Simulation summary

Task: estimate the r2SCAN result for chlorine at the [1-10] tilt Σ11 (113) symmetric coincidence-site-lattice grain boundary in FCC Ir (solute on the Ir site 0.9 Å away from the interface plane, boundary area of 0.86 nm² per solute atom) (remark: this method missed its lab check).
Answer: segregation energy from a substitutional site in bulk Ir (negative if bound) -1.23 eV